DFT results

Task: estimate the HSE06 result for BaTlO6I [P312].
Answer: calculated band gap 3.37 eV

Q: What does PBEsol give for Ca4Ga3Ge [Pmm2] (lattice fixed to that of Sr4Ga3Ge)?
A: The calculated band gap is 0.00 eV.

Task: estimate the mTASK result for ordered Sb2SSe1.5Te0.5 [Pm] (lattice fixed to that of In4S2Se3Te).
Answer: calculated band gap 0.60 eV

Q: What does HSE06 give for Mn6S4SeTe [Cm] (remark: not the ground state)?
A: The calculated band gap is 1.32 eV.

Q: What does MVS give for Pd3SnSSe4 [P3m1]?
A: The calculated band gap is 0.00 eV.

Q: What does optPBE-vdW give for Ti2AlC MAX phase [P63/mmc]?
A: The calculated band gap is 0.00 eV.
In the lab, Ti2AlC (P63/mmc) shows a band gap of 0 eV (MAX phase, a metal, no gap).

Q: What does MN12-SX give for Al4ZrGeS10 [Amm2] (+1% biaxial strain in the (100) plane, other dimensions held)?
A: The calculated band gap is 1.23 eV.

Q: What does M05 give for high-temperature BaSiO3 ((100)-plane biaxial strain: -3.6%, cell clamped out of plane)?
A: The calculated band gap is 8.07 eV.

Task: estimate the HSE06 result for Ag4Ge2S4TeSe [Cm].
Answer: calculated band gap 1.44 eV

Q: What does r2SCAN+D3(BJ) give for C10H12Cl2AgN4O2 [P-1] (at 1.5 GPa)?
A: The calculated band gap is 0.00 eV.

Q: What does HSE06 give for kesterite Cu2ZnGeS4 [I-4]?
A: The calculated band gap is 2.00 eV.
Experimentally, it has a band gap of 1.85 eV (kesterite, direct).

Q: What does SCAN give for Hf4SnS10 [C2/m]?
A: The calculated band gap is 1.07 eV.